First-principles data

| Compound | Space group | Case | Method | Remark | Relative formation energy of P (most stable site = 0) under extreme Co-rich conditions, at which a native defect forms at no energy cost [eV] | Relative formation energy of P (most stable site = 0) under extreme Si-rich conditions, at which a native defect forms at no energy cost [eV] | Formation energy above that of the most favorable P site, for chemical potentials at the middle of their allowed range [eV] |
|---|---|---|---|---|---|---|---|
| cobalt monosilicide (CoSi) | P213 | added P atom, having taken the site of one Si, which it pushed off | r2SCAN | not checked against measurements; a lower pair with a displaced host atom isn't counted; may not be converged with the cell's size | 6.56 | 4.88 | 5.72 |